First-principles data

Crystal & Space group & Theory & Remark & Elastic stiffness coefficient c44 [GPa] & Poisson's ratio (Voigt–Reuss–Hill average) & Aggregate compressional wave velocity VP [km s⁻¹] & Transverse sound velocity vt of the polycrystalline aggregate [km s⁻¹] & θD from the mean sound velocity [K] \\
\hline
CsErSe2 & R-3m & MACE-MPA-0 (machine-learned potential) & - & 21.38 & 0.230 & 3.339 & 1.977 & 203.9 \\
FeV2Si2 & P4/mbm & PET-OMat-S (machine-learned potential) & doubtful: it relaxed to a cell whose proportions differ from the given one's by over 8% & 138.2 & 0.273 & 7.542 & 4.218 & 599.3 \\
La2IrO5 & I4/m & MACE-MPA-0 (machine-learned potential) & - & 42.67 & 0.330 & 4.958 & 2.497 & 335.9 \\
Hg3Mg3Se5Te & P3m1 & SG4 & - & 11.41 & 0.373 & 3.306 & 1.487 & 163.6 \\